First-principles data

According to LDA, a nanosheet of NbSe2 has a N(E) within ~0.2 eV of EF of 0.867 states/eV per atom and an average in-plane Young's modulus Y2D of 82.50 N/m.

According to PBEsol, AuGaS2 [P-3m1] has a N(E) within ~0.2 eV of EF of 0.332 states/eV per atom and a Fermi-surface average of vF of 4.387 10⁵ m/s.

At the PBEsol level, AgAlLi4Sn2 [C2/m] shows a N(E) within ~0.2 eV of EF of 0.251 states/eV per atom.

According to LDA, TiFeO3 [R3c] has a N(E) within ~0.2 eV of EF of 0.433 states/eV per atom, an electron spin polarization in an energy window around EF of -99.43 % and a maximum local spin moment of 3.339 Bohr magnetons. In experiments on TiFeO3 (R-3), the ordered moment is 4 μB (for Fe, approximate, neutron diffraction).

According to rev-vdW-DF2, BrFeInP [P4mm] (fixed InScPBr cell) has a N(E) within ~0.2 eV of EF of 0.942 states/eV per atom, a Fermi-surface average of vF of 1.922 10⁵ m/s, an electron spin polarization in an energy window around EF of -12.81 % and a maximum local spin moment of 2.890 Bohr magnetons.

According to LDA, ordered Sn0.5Ge0.5Se2 [P2/m] (+1% uniaxial deformation along [001]) (remark: doubtful) has a N(E) within ~0.2 eV of EF of 0.171 states/eV per atom.

At the r2SCAN level, Sn3Ge2Si [Cm] (-3.6% uniaxial strain along [100]) shows a N(E) within ~0.2 eV of EF of 0.049 states/eV per atom, an energy relative to the unstrained structure of 13.07 meV atom⁻¹ and a σ_uniaxial (tensile > 0) of -4.006 GPa.

According to PBEsol+SOC, a nanosheet of ClY has a N(E) within ~0.2 eV of EF of 1.568 states/eV per atom.